DFT results

[r2SCAN meta-GGA] Zn2ZrN2 in P-3m1: lowest zone-centre optic mode frequency (negative when imaginary) = 35.86 1/cm
[DFT (PBEsol)] Sr4CuAu in P4/mmm, tetragonal: lowest zone-centre optic mode frequency (negative when imaginary) = 23.66 1/cm
[r2SCAN meta-GGA] Mg3Cu3S4Te2 in P3m1, trigonal, at 1 gigapascals: lowest zone-centre optic mode frequency (negative when imaginary) = 14.90 1/cm
[r2SCAN meta-GGA] TiNiCuIn in F-43m: lowest zone-centre optic mode frequency (negative when imaginary) = 132.1 1/cm
[PET-MAD-S 1.6 (machine-learned potential)] In3GaSb2As2 in P3m1, trigonal: lowest zone-centre optic mode frequency (negative when imaginary) = 31.02 1/cm, average lattice thermal conductivity at 300 K = 7.390 W/m-K, in-plane (⊥ c) lattice thermal conductivity at 300 K = 7.937 W/m-K, c-axis phonon thermal conductivity κph at T = 300 K = 6.295 W/m-K, average κL at 300 K (isotopically pure) = 7.415 W/m-K
[DFT (PBEsol)] Ti3Ir2NiSi3 in P-62m, hexagonal: lowest zone-centre optic mode frequency (negative when imaginary) = 86.13 1/cm
[r2SCAN meta-GGA] Au3Cu in I4/mmm, tetragonal: lowest zone-centre optic mode frequency (negative when imaginary) = 72.42 1/cm
[DFT (PBEsol)] Cd2Zn2S3Se in Cmm2, orthorhombic, uniaxial [010] strain of +3.6%, laterally clamped: lowest zone-centre optic mode frequency (negative when imaginary) = 54.86 1/cm